Task: estimate the WC result for Sc2FeRuCo4C2 (space group I4/mmm) (remark: doubtful: it includes the strain energy of another functional's geometry).
Answer: alloy formation enthalpy from the P4/mmm parent compounds ScRuCo<sub>2</sub>C and ScFeCo<sub>2</sub>C 6.965 meV atom⁻¹